Calculated properties

[r²SCAN+rVV10//rev-vdW-DF2] SiICH₃* → CH₃* + SiI* on the Si-terminated ZrSi₂(021) surface (c < a < b) (remark: the same calculation in rev-vdW-DF2 missed its lab check): activation barrier from the adsorbed reactant = 1.45 eV
[harmonic transition-state theory on optB88-vdW//rev-vdW-DF2] reaction Al(C2H5)* + H* → Al* + C2H6* on Al/Cu-terminated η2-CuAl(001) (axes b < c < a) (remark: the same calculation in rev-vdW-DF2 missed its lab check on barriers; a lower minimum lies just before the saddle): log10 of the forward rate constant in s⁻¹ (200 °C, per site at unit coverages) = -1.9, log10 of the forward rate constant in s⁻¹ (300 °C, per site at unit coverages) = 0.6, log10 of the forward rate constant in s⁻¹ (400 °C, per site at unit coverages) = 2.4
[DFT-r2SCAN] hexagonal Al₅W (P6₃22, hexagonal), (Vac_Al–Nᵢ) defect complex, V_Al at Wyckoff 2d (remark: not checked against measurements; probably only metastable against splitting into two defects): formation energy relative to that of N's most stable site (extreme Al-rich limit, where a native defect costs no energy) = 2.78 eV, formation energy relative to that of N's most stable site (extreme W-rich limit, where a native defect costs no energy) = 2.24 eV, formation energy relative to that of N's most stable site (chemical potentials midway between their two extremes) = 2.51 eV
[DFT-HSE06] V_O–N complex near the a-SiO₂/a-InGaZnO₄ interface, distance from interface 2 into the amorphous InGaZnO₄: 2.2 Å (remark: one site in one model; the defect moves or rebonds away from this site; an unsure charge correction; a lower structure may be missing; the passivant doesn't stay bonded at the defect; includes a wider rearrangement of the stack; not checked against measurements): binding energy (positive if bound) relative to a free N atom (Fermi level at the VBM of amorphous InGaZnO4) = 8.07 eV, binding energy (positive if bound) relative to a free N atom (Fermi level at mid-gap of amorphous InGaZnO4) = 4.14 eV
[DLPNO-CCSD(T)/CBS//B3LYP-D4 plus ωB97M-V/SMD solvation with no outer waters and a literature proton hydration energy] ionization equilibrium [Sn(C₂HO₄)(H₂O)₃]⁺ ⇌ H⁺ + [Sn(C₂O₄)(H₂O)₂] + H₂O in aqueous media, ligand, in any protonation state: oxalate (remark: the same calculation in ωB97M-V/SMD missed its lab check; the method's mean absolute error on like measurements is 4.4 log units): pKa at 25 °C = -6.9
[ωB97X-D3(BJ)] homogeneous gas-phase protolytic reaction between Sn(CH₃)(OH)₃ and H₂O producing Sn(OH)₄ and CH₄: Sn-C distance (reacting bond in the first reactant) = 2.10 Å, Sn-C Mayer bond order (reacting bond in the first reactant) = 1.10, Hirshfeld charge on the Sn in the first reactant = 0.74 e, H-O distance (reacting bond in the second reactant) = 0.96 Å, H-O Mayer bond order (reacting bond in the second reactant) = 1.00
[PW6B95-D3(BJ)//ωB97X-D3(BJ)] the gas-phase abstraction Rh(MeCp)(chd) + NH2 → Rh(cyclo[CH2CHCHCHCHCH])(MeCp) + NH3, chd: 1,3-cyclohexadiene (remark: the same calculation in ωB97M-V missed its lab check on transition metals' reaction enthalpies): reaction enthalpy at 298 K = -110.9 kJ/mol
[optB86b-vdW] vertically stacked bilayer of HfSSe over HfSe₂ (HfSSe ordered S-Hf-Se from below) at the midway point between AbC AbC and AbC BcA stacking, stacking listed bottom to top, anions in uppercase, layers strained to a common in-plane lattice constant (remark: not checked against measurements): electrostatic potential step (vacuum above minus below) = -29.8 mV